gadolinium protactinium oxide GdPaO4 [I4_1/amd] by DFT-r2SCAN → V/N 13 A^3/atom
Fe-Os compound FeOs [Pm-3m] by DFT-r2SCAN → shear modulus 134 GPa, E 346 GPa
lithium manganese iridium antimonide LiMnIrSb [F-43m] by DFT-r2SCAN → magnetization M 1.0 Bohr magnetons per atom
ZnCr(BO3)2 [R-3] by r2SCAN+rVV10 → V/N 9 A^3/atom
Hf2GeTe2 [P-3c1] by r2SCAN+D4 → enthalpy of formation -0.9 eV per atom
La-Rh-Al compound LaRh2Al3 [P6/mmm] by DFT-r2SCAN → root mean square Fermi velocity 4.93 10⁵ m/s, plasma frequency along the a axis 3.44 eV, ω_p,b 3.44 eV, ω_p,c 5.81 eV
barium tantalum arsenide Ba2TaAs3 [Cmcm] by r2SCAN+rVV10 → enthalpy of formation -1.1 eV per atom
Tl3PS4 (thallium tetrathiophosphate) [Pnma], (010) face by HSE06, with the vacuum from r2SCAN+rVV10 → ionization energy of the lowest-energy surface (HSE06) 5.24 eV